DFT results

| Formula | Symmetry | Case | Theory | Remark | Computed band gap [eV] |
|---|---|---|---|---|---|
| Pd4NiAuIn6 | I4/mmm | - | HSEsol | - | 0.00 |
| D022 Al3V | I4/mmm, #139 | +2% biaxial strain in the (110) plane | HSEsol | - | 0.00 |
| SiCoGe | Pnma, #62 | +1% uniaxial strain along [010] | DFT (PBEsol) | - | 0.00 |
| NbNiSi3 | Cmmm | - | hybrid DFT (HSE06) | - | 0.00 |
| PbMgSn2S4 | Cmmm | on the lattice of PbMgSn2Se4 | DFT (LDA) | - | 0.00 |
| Bi2O2Se | I4/mmm, #139 | - | hybrid DFT (HSE06) | - | 1.15 |
| SrTa4O11 | P6322 | at 12 GPa | ωB97X | - | 10.52 |
| YPd4Cu2Si | R-3m | - | DFT (LDA) | - | 0.00 |
| Ba3SrFe2Se9 | P3m1 | at 6 GPa | DFT (PBEsol) | not the ground state | 0.00 |
| In2Sc2P3F3 | C2, #5 | - | rSCAN | - | 0.75 |
| Mg8SeTe7 | Fmm2 | +0.75% biaxial strain in the (100) plane | DD-RSH-CAM | - | 3.43 |
| SnFr2H6 | P-3m1, #164 | - | DFT (PBEsol) | - | 1.12 |
| Ge2H12B2N2 | P21/c, #14 | - | r2SCAN+rVV10 | - | 4.26 |
| Be3Mg2SSe4 | R3m, #160 | - | GW (G0W0 from r2SCAN) | - | 3.88 |
| IrRhSi2 | P21/m | +1% biaxial strain in the (010) plane | AM05 | - | 0.00 |
| C2H6Hg | P21/c, #14 | +1.12% shear strain between [001] and [010] | rVV10 | - | 3.72 |